{"formula": "ordered Ba0.25Ca0.75O", "sg": "C2/m, No. 12", "case": "ε_biax = -1.5% in the (010) plane", "xc": "GGA-PBEsol", "longest distance from Ba to its first shell of neighbours [Å]": 2.632, "strain normal to the (010) plane [%]": 1.010}
{"formula": "Li2TaOsO6", "sg": "R3", "case": "-2.4% biaxial strain in the (0001) plane", "xc": "PET-OMat-S (machine-learned potential)", "volume [Å³ per atom]": 10}